First-principles data

1. MgIr8 (space group I4/mmm): r²SCAN volume per atom 14.4 Å^3/atom
2. Y2IrSi2 (space group C2/m): r2SCAN+SOC (remark: doubtful: it includes the strain energy of another functional's geometry) formation energy per atom -1.05 eV per atom